DFT results

We ran HSE06 on Zn6Cu2Ag2LuLa (Imm2) (-1.6% (010) biaxial strain) and found that its calculated band gap is 0.00 eV.